{"compound": "amorphous In-Ga-Zn oxide (In:Ga:Zn = 4:2:3)", "system": "O atom (bonded to 4 In at 2.09 to 2.39 Å), defect-free, quenched sample 3", "method": "LAK on r2SCAN geometries", "remark": "such values missed their lab check; a learned potential made the glass", "quadrupole coupling C_Q of ¹⁷O [MHz]": 1.84}
{"compound": "rutile-type TiO2 with 4 Al and 4 Sb substituted on the Ti sublattice per 8-formula-unit cell", "system": "lowest-energy configuration found, relaxed to zero stress, space group P-421m", "method": "r2SCAN+rVV10", "remark": "not checked against measurements", "mean bond length of Al [Å]": 1.916, "shortest bond of Al [Å]": 1.900, "effective coordination number of Al": 6, "largest displacement of Al from its ideal site [Å]": 0.04, "mean bond length of Sb [Å]": 1.976, "shortest bond of Sb [Å]": 1.943}
{"compound": "Re impurity at the bcc-Mo Σ11(113)[1-10] STGB", "system": "one solute per 0.99 nm² of boundary area", "method": "r2SCAN meta-GGA", "remark": "not checked against measurements", "free-surface segregation energy from a substitutional site in bulk Mo (negative if bound) (solute left where the cleavage finds it) [eV]": 0.18}
{"compound": "(Y, Ta)-codoped t-HfO2 (P42/nmc) with dopants on 12.5% and 12.5% of cation sites, respectively", "system": "fully relaxed, single Hf24Y4Ta4O64 SQS", "method": "r2SCAN+rVV10", "effective coordination number of O": 3.2, "mean bond length of O [Å]": 2.129}